| Formula | Symmetry | Functional | Result |
|---|---|---|---|
| ZrWAl | Imma, no. 74 | r2SCAN | electric field gradient (EFG) V_zz at aluminum nuclei 3.41 ×10²¹ V/m²; EFG asymmetry parameter η at the Al site 0.88; magnitude of C_Q(Al) 12.1 MHz; highest nuclear quadrupole resonance frequency of aluminum 3.26 MHz |
| Sc2Ni12Si7 | P-3, no. 147 | r2SCAN | electric field gradient (EFG) V_zz at scandium nuclei -1.82 ×10²¹ V/m²; EFG asymmetry parameter η at the Sc site 0.00; magnitude of C_Q(Sc) 9.67 MHz; highest nuclear quadrupole resonance frequency of scandium 2.07 MHz |
| La8Cu2Au | C2/m, no. 12 | r2SCAN | electric field gradient (EFG) V_zz at copper nuclei 5.12 ×10²¹ V/m²; EFG asymmetry parameter η at the Cu site 0.48; magnitude of C_Q(Cu) 27.2 MHz; highest nuclear quadrupole resonance frequency of copper 14.1 MHz |
| Sr3Hf2TiO9 | P-3m1, no. 164 | r2SCAN | electric field gradient (EFG) V_zz at hafnium nuclei -1.22 ×10²¹ V/m²; EFG asymmetry parameter η at the Hf site 0.00; magnitude of C_Q(Hf) 99.7 MHz; highest nuclear quadrupole resonance frequency of hafnium 21.4 MHz; electric field gradient (EFG) V_zz at titanium nuclei 0.31 ×10²¹ V/m²; EFG asymmetry parameter η at the Ti site 0.00 |